Simulation summary

2H-WS2:Mn (P63/mmc, [Mn] = 7.7×10²⁰ cm⁻³, 4.17% of W sites), bulk van der Waals crystal, ordered neutral dopants, lattice fixed at undoped-host r2SCAN+rVV10 values, mm2 (C2v) site, without spin-orbit coupling; LAK on r2SCAN+rVV10 geometries (remark: not checked against measurements; another form is close in energy, and other methods may prefer it; the valence band edge is ill-defined); band centre of the minority-spin Mn d states in the conduction band above the VBM 1.66 eV; minority-spin Mn d conduction-band level bottom above the VBM 1.06 eV; upper band edge of the Mn d level (minority spin) in the CB above the VB edge 2.07 eV; occupation of the minority-spin Mn d state in the CB 0.0 %; Mn projection of the minority-spin Mn d-like band in the CB 48 %
Si:Mn (Fd-3m, 3.12 at.% substitutional, N_Mn = 1.5×10²¹ cm⁻³), regularly spaced neutral dopants, constrained to the pristine r2SCAN cell, no SO coupling; r²SCAN (remark: not checked against measurements; its carriers are neither clearly free nor bound; the valence band edge is ill-defined); band centre of the minority-spin Mn d states in the conduction band above the VBM 1.68 eV; minority-spin Mn d conduction-band level bottom above the VBM 0.75 eV; upper band edge of the Mn d level (minority spin) in the CB above the VB edge 3.13 eV; occupation of the minority-spin Mn d state in the CB 0.0 %; Mn projection of the minority-spin Mn d-like band in the CB 57 %